Computed values

Q: What does rev-vdW-DF2 give for the band of the symmetric C-H stretch of CH3 bonded to C (3 modes per cell) at the reacting site after the step N-H* + Hf(NEtMe)4 → N-Hf(NEtMe)3* + HNEtMe on (NH2 + H)/AlN(10-10) at full coverage (one NH2 atop each surface Al, one H atop each surface N) (cell covering 0.9 square nanometres) (remark: the product may have lower forms)?
A: The harmonic band position averaged over modes with intensities as weights is 2937 1/cm.